According to r2SCAN, BiGaO6Te in P312 has a net moment of 0.0 μB/atom.

According to derived from AMSET without the carriers' screening of phonons (r2SCAN's bands fitted to HSE06's, with spin-orbit coupling), and from the phonons' Boltzmann equation (r2SCAN), Ba2Bi2O5 in P21/c has a peak figure of merit with electrons at 900 K for the lattice scaled from 300 K of 0.176.

According to Boltzmann equation in the hybrid HSE06, O4PtTe in C2/c has a share of the lattice thermal conductivity that is tunnelling between modes at 300 K by the Boltzmann equation in HSE06 of 2.04 %, a ratio of the best direction's lattice thermal conductivity to the worst's at 300 K by the Boltzmann equation in HSE06 of 2.30, a lattice thermal conductivity in its worst direction at 300 K by the Boltzmann equation in HSE06 of 4.86 W/(m K), a mean width of the phonons, as a share of their frequency, in HSE06 at 300 K of 1.7 % and a mean lattice thermal conductivity in HSE06 at 300 K of 7.9 W/(m K).

According to r2SCAN, a (201)-oriented surface of SiTc in P213 has a surface energy of 2.5 J/m2.

According to HSE06, As3Mg2PSn2 in C2 has an energy of formation of -0.4 eV/atom.

At the r2SCAN level, HfRh2 in Cmmm shows a phonon-limited resistivity at 300 K along the best direction of 11.28 μΩ cm.

According to r2SCAN, Al2CoSi2 in C2/m has a bulk modulus of 135 GPa.

According to r2SCAN, CdCu2S3SiTe in Pmn21 has an electronic permittivity by r2SCAN of 7.78.

According to r2SCAN+rVV10, CaCd2Se4Zn in I-42m has a shear modulus of 11 GPa and a Young's modulus of 31 GPa.

According to AMSET without the carriers' screening of phonons (r2SCAN's bands fitted to HSE06's, with spin-orbit coupling), CdTe5Zn4 in I-4 (temperature: 600, bands: hse06, carriers: electrons, doping: 19) has a Seebeck coefficient with 10¹⁹ electrons per cm³ at 600 K by AMSET of -136 μV/K, a peak power factor with electrons at 600 K by AMSET of 5.2 μW/(cm K²), a peak power factor with electrons at 600 K by AMSET along the best axis of 5.2 μW/(cm K²), a ratio of the best axis's peak power factor with electrons at 600 K by AMSET to the worst axis's at that doping of 1.0 and a peak figure of merit with electrons at 600 K for an assumed lattice of 0.26.

According to r2SCAN+rVV10, CuOSbSe2Sr in P21/m has a density of 5.95 g/cm³, an energy above competing phases of -10 meV/atom and a cohesive energy of 4.18 eV/atom.

At the r2SCAN level, Ti(SeO3)2 in P21/c shows a bulk modulus of 48 GPa.